Calculated properties

Compound & Space group & Method & Remark & E$_f$ [eV per atom] \\
\hline
Hf$_2$SiNb$_2$N$_5$ & Immm & LAK & doubtful: it includes the strain energy of another functional's geometry & -1.0 \\
TiMoSi$_4$ (titanium molybdenum silicide) & Amm2 & PET-MAD-S 1.6 (machine-learned potential) & - & -0.3 \\
GeZnTe$_2$ & R-3m & WC & doubtful: it includes the strain energy of another functional's geometry & -0.1 \\
In$_8$WSSe$_6$ & P3m1 & LDA & doubtful: it includes the strain energy of another functional's geometry & -0.2 \\
Zr$_3$S$_5$Se & P3m1 & LDA & doubtful: it includes the strain energy of another functional's geometry & -1.6 \\
Zn$_4$CBr$_4$ & I4/mmm & LDA & doubtful: it includes the strain energy of another functional's geometry & -0.1 \\
Li$_2$PbNP & P4/mmm & PET-OMAD-S (machine-learned potential) & - & 0.0 \\
Ga$_2$Al$_2$P$_3$As & R3m & PBE & - & -0.5 \\